First-principles data

| compound | case | functional | remark | result |
|---|---|---|---|---|
| Si(111) with a single hydrogen atom chemisorbed on each first-layer silicon atom | etch step (*Si)GeHCl2 + HF(g) + H2O(g) → *SiH + GeHCl2F(g) + H2O(g) (HF breaking the last Ge-Si back bond, with H2O as the proton's relay), lateral cell size: 1.15 nm² | r2SCAN+rVV10 | - | Ge-F distance at the transition state (a bond that the reaction forms) 1.82 Å; O-H distance at the transition state (a bond that the reaction forms) 1.01 Å; Si-H distance at the transition state (a bond that the reaction forms) 2.04 Å; scissile F–H bond length in the transition structure 1.59 Å; scissile O–H bond length in the transition structure 1.11 Å; scissile Ge–Si bond length in the transition structure 2.83 Å |
| Ge(110), with one H on each top Ge atom | etch step (*Ge)(*GeH)2GeF + HF(g) + H2O(g) → (*Ge)(*GeH)GeF2 + *GeH2 + H2O(g) (HF breaking the Ge-Ge chain bond, with H2O as the proton's relay), 1.36 nm² cell | r2SCAN+rVV10 | - | Ge-F distance at the transition state (a bond that the reaction forms) 1.90 Å; O-H distance at the transition state (a bond that the reaction forms) 0.99 Å; Ge-H distance at the transition state (a bond that the reaction forms) 1.74 Å; scissile F–H bond length in the transition structure 1.64 Å; scissile O–H bond length in the transition structure 1.53 Å; TS bond distance of the Ge–Ge bond cleaved in the reaction 2.74 Å |
| Si₀.₅Ge₀.₅(100)-(2×1), with one H on each dimer atom | etch step (*Ge)2GeF2 + HF(g) → (*Ge)GeF3 + *GeH (HF breaking the Ge-Ge back bond; once the site has reacted with 1 HF), in-plane supercell area: 1.22 nm2 | r2SCAN+rVV10 | one random arrangement of the alloy | germanium-fluorine distance in the transition-state geometry, for the bond that forms 1.95 Å; germanium-hydrogen distance in the transition-state geometry, for the bond that forms 1.83 Å; F-H separation at the saddle point (bond broken in the reaction) 1.15 Å; Ge-Ge distance at the transition state, a bond that the reaction breaks 3.11 Å; ν_imag of the transition state (lower bound) 728 cm⁻¹ |
| fluorinated rutile GeO2(110), with 5.6 terminal F and 5.6 bridging F per nm² | etch step *GeF2 + HF(g) → *GeF2-F + H (on 1 O) (HF splitting its H-F bond), at a site with one Ge that starts bonded to O at 1.84, O at 1.84, O at 1.86, O at 1.86, F at 1.92 and F at 1.92 Å, 1.07 nm² cell | r2SCAN+rVV10 | other bonds change too; sensitive to the slab's thickness | Ge-F distance at the transition state (a bond that the reaction forms) 1.89 Å; scissile F–H bond length in the transition structure 1.18 Å; transition-state imaginary frequency ν‡ (lower limit) 775 cm⁻¹ |